Simulation summary

ordered Sn$_{0.5}$Si$_{0.5}$O$_2$ (I4$_1$md) by rigid-ion Morse (force field) (remark: without LO-TO splitting) → highest zone-center phonon frequency 994 cm⁻¹
ZnHgSeTe (P3m1) by HSE06 → calculated band gap 0.7 eV
ZrWMo$_2$Se$_2$Te$_6$ (Pm), at 8 gigapascals by LDA → volume 22 Å³ per atom
SnSi7C8 (R3m), +1.2% shear strain between [0001] and [1-100] by revTPSS (remark: doubtful) → mean electron effective mass 0.45 electron masses
Ta$_3$V$_3$GaGe (R3), at 5 gigapascals by PBEsol → density of states within about 0.2 eV of the Fermi level 1.488 states/eV per atom
ordered W$_{0.5}$Mo$_{0.5}$O$_3$ (Pmma), -2% (100) biaxial strain by PBE → longest distance from O to its first shell of neighbours 1.915 Å, strain normal to the (100) plane 0.255 %
ZrWMo$_4$N$_6$ (P3m1), ε_[1$\bar{1}$00] = -3%, uniaxial by r2SCAN → volume 10 Å³ per atom
CoSi$_2$ (cobalt disilicide) (I4/mmm) by SevenNet-l3i5 (machine-learned potential) (remark: doubtful: it relaxed to a cell whose proportions differ from the given one's by over 8%) → energy relative to the fluorite structure 229.1 meV/atom
InSi$_2$SbO$_8$ (I$\bar{4}$m2) by PET-MAD-S 1.6 (machine-learned potential) → bulk modulus 204 GPa
LaSb$_2$AlO$_6$ (R3), at 7.5 gigapascals by PBEsol → lattice constant a 5.771 Å, lattice constant c 13.27 Å, density 6.579 g/cm³, mean distance to the nearest neighbour 2.012 Å
Mn2FeAs2O8 (P21/c) by PBE+U → volume 15 Å³ per atom
ZrIrCo$_5$Ge$_6$ (Cmm2) by PBE → density of states within about 0.4 eV of the Fermi level 0.669 states/eV per atom
ordered CdSe₀.₂₅S₀.₂₅Te₀.₅ (P2/m) by MACE-MPA-0 (machine-learned potential) → volume 26 Å³ per atom
CoNiGe (P3m1) by PBEsol → net magnetic moment 0.0 μB per atom
Ru$_2$IrNi (P$\bar{6}$m2) by LDA → calculated band gap 0.0 eV
SnCu (R$\bar{3}$m), in the AlCu lattice by LDA → density of states within about 0.2 eV of the Fermi level 0.273 states/eV per atom